Calculated properties

| crystal | space group | theory | remark | energy of mixing from Cs2UBr6 and Cs2UI6 in the Fm-3m structure [meV/atom] |
|---|---|---|---|---|
| Cs2UI4Br2 | I4/mmm | PBEsol+U | doubtful: it includes the strain energy of another functional's geometry | -128.4 |